DFT results

Formula; Space group; Case; Theory; Remark; Result
surface reaction NH2_ads + O_ads → NH_ads + OH_ads on Al-terminated Al3Ti(110); -; -; optB88-vdW//rev-vdW-DF2; the same calculation in rev-vdW-DF2 missed its lab check; activation barrier with respect to the separately adsorbed reactants 0.88 eV
gas-phase dissociative electron attachment e⁻ + HfCpCl → HfCp + Cl⁻; -; -; B2GP-PLYP-D3(BJ)//ωB97X-D3(BJ); "not checked against measurements; a ground state's spin is unsure; spin-contaminated"; 0 K thermochemical limit for the reaction 2.01 eV
amorphous InGaZnO4 of low density (5.24 g/cm³); -; "O atom (neighbours Ga at 1.89 Å (which has 4 O), Ga at 1.96 Å (4 O), Ga at 2.01 Å (4 O); 1.77 Å from the defect) at an O vacancy (charge +2; the missing O was bonded to 2 Ga and 1 Zn; nearest metals Ga at 1.8 Å, Ga at 2.0 Å, Zn at 2.3 Å, Zn at 3.0 Å and Zn at 3.7 Å)"; LAK on r2SCAN geometries; "such values missed their lab check; a learned potential made the glass; includes a lasting rearrangement of the glass"; "¹⁷O C_Q 6.04 MHz; asymmetry parameter of the nuclear quadrupole interaction 0.70"
gaseous RuCpCl⁻; -; doublet, anion of: chloro(cyclopentadienyl)ruthenium; ωB97X-D3(BJ); a ground state's spin is unsure; "Hirshfeld atomic charge of Ru 0.10 e; Hirshfeld charge of the cyclopentadienyl ligand -0.60 e; Hirshfeld atomic charge of Cl -0.50 e; Hirshfeld spin population on the Ru atom 0.80; Hirshfeld spin population on the Cp ligand 0.13; Hirshfeld spin population on the Cl atom 0.07"
reaction Ru(dmbd)(CO)3* → Ru(CO)3* + dmbd* on Ru/Si-terminated CsCl-type RuSi(110); -; dmbd: 2,3-dimethylbutadiene; RPBE//rev-vdW-DF2; this method puts whole depositions too far uphill; ΔEr (each adsorbed species calculated separately) -0.85 eV
a free-standing (112) film of 8 cation layers cut from tetragonal (P42/nmc) ZrO2; -; indexed on a 3.6 × 3.6 × 5.2 Å cell, with 3 HCl taken up on each face per 37 Å² cell; r2SCAN+rVV10; "not checked against measurements; it may have no barrier to the lower form; only metastable"; "cation interlayer distance d_1,2, counted from the surface and averaged over the two sides of the slab 1.832 Å; cation interlayer distance d_2,3, counted from the surface and averaged over the two sides of the slab 1.877 Å; cation interlayer distance d_3,4, counted from the surface and averaged over the two sides of the slab 1.805 Å; cation interlayer distance d_4,5, counted from the surface and averaged over the two sides of the slab 1.857 Å"
reaction Ru(C6H6)(chd)* → Ru(C6H6)* + chd* on Ru(0001) precovered with 7.5 H per nm²; -; 1.59 nm² cell, chd: 1,3-cyclohexadiene; r2SCAN+rVV10//rev-vdW-DF2; "the same calculation in rev-vdW-DF2 missed its lab check on clean surfaces' barriers; the clean surface's value is doubtful; only an estimate, as no saddle converged; it binds differently on the clean surface"; transition-state destabilisation relative to the clean surface, both energies referenced to the gas (positive = less stable) 2.22 eV
diamond cubic Si; Fd-3m; As on Si's site next to B on Si's site, charge 0, C3v symmetry; RPBE at r2SCAN's lattice; -; ⟨d(B–Si)⟩ (defect B, 3 neighbors, 64-site cell, 1 k-point) 2.094 Å
amorphous multicomponent oxide with In, Ga and Zn cations in a mole ratio of 2:2:1; -; "O atom (bonded to 2 In, 1 Ga and 1 Zn; 3.21 Å from the defect) at interstitial H (charge -1; as H on metal; nearest metals Zn at 1.8 Å, In at 1.8 Å, Ga at 2.5 Å, Ga at 3.1 Å and In at 3.2 Å)"; DFT-r2SCAN; "not checked against measurements; a learned potential made the glass; usually not the lowest form at this charge; without the cell's charged background, about 0.2 eV higher per unit of positive charge; with the core hole its sign may differ"; "initial-state contribution to the O 1s binding energy shift from the average over O atoms in the defect-free film 0.06 eV; initial-state chemical shift of the O 1s XPS binding energy from the same atom's defect-free value -0.09 eV"
gaseous Rh(C2H4)⁻; -; anion of: (ethylene)rhodium; ωB97M-V//ωB97X-D3(BJ); spin-contaminated; multiplicity of the most stable spin state 1
antipolar orthorhombic (Pbca) HfO2 with Si on 6.25% of cation sites and uncompensated O vacancies on 1.56% of O sites; -; fully relaxed Hf30Si2O63 supercell, one special quasi-random structure; r2SCAN+rVV10; not checked against measurements; energy relative to the polar orthorhombic Pca2_1 phase 4.6 meV per formula unit
Cu; Fm-3m; Li on Cu's site at the extrinsic stacking fault on (111); DFT-r2SCAN; -; "Q_Bader(Li), site nearest the fault plane 0.84 e; d_min(Li–X) at the site nearest the fault plane, X = any neighboring atom 2.538 Å; Q_Bader(Li), far from the fault 0.84 e; Li nearest-neighbour distance far from the fault plane 2.539 Å; defect relaxation volume away from the fault, in the bulk-like region 0.4 Å³"
amorphous HfO2 with 6.7 OH per 100 Å² of surface; -; inhibitor layer of trimethylamine (bound by NMe3 → NMe3*), 1.19 nm² surface unit cell; ωB97M-V//r2SCAN+rVV10; "r2SCAN+rVV10 missed its lab check on layers' densities and losses; one more molecule would fit; one patch of a glass that a learned potential made; this layer may not form"; saturation packing density, limited by available sites or by a loss of over 0.5 eV in energy gain relative to the first molecule 1.7 molecules per nm²
H2 adsorbed on Si-terminated CoSi2(111) precovered with 16.1 Si per nm²; -; 1.12 nm² cell; rev-vdW-DF2; this method missed its lab check on clean surfaces; "adsorption energy (negative values indicate binding) -0.04 eV; shift in adsorption energy vs. the clean surface (positive if weaker) 0.01 eV"
bulk Si (Fd-3m) containing Ga_Si defects at a site fraction of 1.56% (7.7×10²⁰ cm⁻³); -; periodic dopants in charge state q = 0, undoped lattice parameters from r2SCAN, w/o SOC; DFT-r2SCAN; not checked against measurements; "shift of the valence band maximum on doping, referenced to the host atomic cores 0.130 eV; Bloch character retained by the valence band edge 94 %; Ga-projected weight of the valence-band edge 5.5 %; ΔE_CBM (doped minus undoped, host cores aligned) 0.060 eV; spectral weight retained by the conduction band edge 99 %; gallium character of the conduction band edge 1.3 %"
bare TiN(100) surface; -; "reaction BuCHCH2 → C6H11* + H* (by C-H scission, with the H going to the surface's N; BuCHCH2 = 1-hexene), supercell area 1.16 nm², p_gas = 10 Pa"; transition-state theory on rev-vdW-DF2//r2SCAN+rVV10; "this method missed its lab check on sticking probabilities; crowded by its periodic images; with estimated vibrations"; log k (base 10, k in s⁻¹) for the surface reaction from the adsorbed state at 250 °C 3.4
five-coordinate site of GaF3(01-12); -; reaction Ga* + 3 F* + Sn(acac)2(g) → Ga vacancy + GaF2(acac)(g) + SnF(acac)(g) at a top Ga atom (originally bonded to 5 F), surface unit cell of 2.01 nm²; RPBE//r2SCAN+rVV10; r2SCAN+rVV10 missed its lab check on which materials etch; overall ΔE per removed atom 0.98 eV
gaseous NH2I; -; name: iodoamine; ωB97M-V//ωB97X-D3(BJ); -; "positive-ion energy change on relaxing from the neutral's geometry -0.45 eV; change in anion energy upon optimization from the neutral structure to loosely bound fragments -1.40 eV"
amorphous SiO2 with 4.1 OH per nm²; -; "pentakis(dimethylamido)tantalum adsorbed on a full inhibitor layer of (dimethylamino)trimethylsilane (bound by SiMe3(NMe2) + H* → SiC3H9* + C2H7N; 2.8 per nm²), 1.45 nm² cell"; transition-state theory on ωB97M-V//r2SCAN+rVV10; "not checked against measurements; one patch of a glass that a learned potential made; the slab has a lower form; with estimated vibrations"; log10(k_des/s⁻¹) for molecular desorption at 150 °C 11.9
SiHOC(CH3)(CHC(CH3)(O))(ads) on Mo(110); -; -; rev-vdW-DF2; -; "adsorbate net charge from Bader charge analysis -1.67 e; ΔΦ upon adsorption (1 adsorbate per 1.12 nm²) -0.66 eV; largest harmonic frequency of the adsorbed species 3037 cm^-1"
CH3O* → HCHO* + H* on Si-terminated HfSi(210) (b < c < a); -; -; RPBE//rev-vdW-DF2; -; ETS − EIS, with the adsorbed reactant as initial state 1.83 eV
pair of neutral He and Ca atoms in vacuum; -; lowest electronic state obtained, classical binary collision, repulsive part of the potential only, energy in the centre-of-mass frame; scalar-relativistic ωB97M-V; not checked against measurements; "transport cross-section σtr at E = 100 eV 1.31 Å²; transport cross-section σtr at E = 300 eV 0.585 Å²; transport cross-section σtr at E = 1000 eV 0.207 Å²; transport cross-section σtr at E = 3000 eV 0.0619 Å²"
(0001)-oriented β-Si3N4 with 6.0 NH2 and 6.0 NH surface species per nm²; -; "band of the C-H stretch of CH3 bonded to N (the 3rd highest in wavenumber of 3 such; 3 modes per cell) at the reacting site after the step N-H* + SiMe2(NMe2)2 → N-SiMe(NMe2)2* + CH4, 1.5 nm² supercell"; r2SCAN+rVV10; "such values missed their lab check in r2SCAN+rVV10; the product may have lower forms"; "intensity-weighted band center in the harmonic approximation 2910 cm^-1; anharmonic vibrational frequency in the Morse approximation 2783 cm^-1; harmonic frequency with H replaced by D 2100 cm^-1"
V_O near the a-HfO2/1L-WS2 interface; -; z = 3.2 Å into a-HfO2 (z = 0 at interface 1), bonding neighbors: 3 Hf; HSE06+D3(BJ); "one site in one model; shallow levels aren't counted; a lower structure may be missing"; "equilibrium charge state at EF = E_VBM of monolayer WS2 2 e; energetically most favourable defect charge with the Fermi level at the CB edge of a single WS2 layer 1 e"
gas-phase reaction CH2CCHC(CH2)OH → CH2CCCCH2 + H2O; -; -; r2SCAN+rVV10//PBE0-D3(BJ); not checked against measurements; ΔHr(T = 298 K) 132.0 kJ/mol
perovskite-type SrTiO3 with 1 Ti and 1 vacancy, both on the Sr sublattice, per 8 formula units; -; lowest in energy of the configurations tested, no applied stress, space group Pm, referred to pseudocubic axes a ≤ b ≤ c; DFT (LDA); "the same calculation in PBEsol on the r2SCAN+rVV10 structure missed its lab check; functionals give different space groups"; "aa component of the electronic dielectric tensor 6.04; electronic dielectric constant ε∞ along b 6.14; optical dielectric constant along the c axis 5.55"
AlN; P63mc; wurtzite structure, in biaxial tension in (0001), equal strains in the plane, free along its normal; DFT-r2SCAN; -; "in-plane Cauchy stress (σ1 + σ2)/2 under 7.5% biaxial strain 25.2 GPa; in-plane Cauchy stress (σ1 + σ2)/2 under 7.8% biaxial strain 24.9 GPa; in-plane Cauchy stress (σ1 + σ2)/2 under 8% biaxial strain 7.47 GPa"
CaBe2Ge2-type Pt2LaGe2; -; DFT-r2SCAN optimised crystal structure; PBEsol + Boltzmann transport with a constant relaxation time; "the same calculation in r2SCAN missed its lab check on Hall coefficients for a constant mean free path; so anisotropic that a polycrystal's value can lie far from the mean"; "ordinary Hall coefficient for B ∥ a and ωcτ ≪ 1 at 295 K (RH < 0 for electrons) 3.31 ×10⁻¹⁰ m³/C; ordinary weak-field Hall coefficient at 295 K with the field along the c axis (negative for electron-like carriers) -0.903 ×10⁻¹⁰ m³/C; direction-averaged initial slope dρ_H/dB of the ordinary Hall resistivity at 295 K (negative if electron-like) 1.91 ×10⁻¹⁰ m³/C"
H adatom on Ir(211); -; -; RPBE//rev-vdW-DF2; the same calculation in rev-vdW-DF2 missed its lab check; energy of formation from H2(g) -0.65 eV
ZrO2:Er (6.25 cat%) in the monoclinic P21/c phase with compensating V_O on 1.56% of sites; -; fully relaxed Zr30Er2O63 supercell, one special quasi-random structure; r2SCAN+rVV10; not checked against measurements; energy relative to the polar orthorhombic Pca2_1 phase -26.7 meV per formula unit
gaseous TiFCl; -; name: chlorofluorotitanium; CCSD(T)//ωB97X-D3(BJ); "not checked against measurements; a ground state's spin is unsure"; "EA_adiab 1.23 eV; E(neutral) − E(anion) at the anion's equilibrium geometry 1.29 eV"
Pt adsorbed on free-standing single-layer 2H-MoTe2; -; -; rev-vdW-DF2; "the same atoms are lower as another defect; not checked against measurements"; neutral-state formation energy with face-centred cubic platinum as the reference phase 2.36 eV